the reaction Zr(CH3)2(Cp)* → Zr(CH3)2* + (Cp)* on Al-terminated D023-ZrAl3(110) by rev-vdW-DF2 (remark: a much lower path may exist; DFT didn't follow the whole path) => length of the breaking Zr-C bond in the transition state 3.51 Å, imaginary frequency of the transition state (magnitude, rigid slab) 21 cm⁻¹, net Bader charge of the adsorbate at the transition state -0.71 e, ZPE correction to the forward barrier -0.12 eV